DFT results

Crystal	Symmetry	Case	Functional	Result
Ag2Rh3Zn	P4/mmm	-	LAK	electronic density of states near the Fermi level (within about 0.2 eV) 0.958 states/eV per atom; spin polarization ratio near the Fermi energy -59.35 %; largest local magnetic moment (spin contribution) 1.108 μB
MgZrIrCo	F-43m	-1.5% biaxial strain in the (110) plane	HSE06	electronic density of states near the Fermi level (within about 0.2 eV) 0.092 states/eV per atom; total energy per atom referenced to zero strain 7.972 meV/atom; half-trace of the in-plane stress tensor (compression negative) -5.671 GPa
RhPd3Zn4	P4/mmm, No. 123	-	PBEsol+SOC	electronic density of states near the Fermi level (within about 0.2 eV) 0.234 states/eV per atom
Ga5N4Sb	Imm2	-	TASK	electronic density of states near the Fermi level (within about 0.2 eV) 0.094 states/eV per atom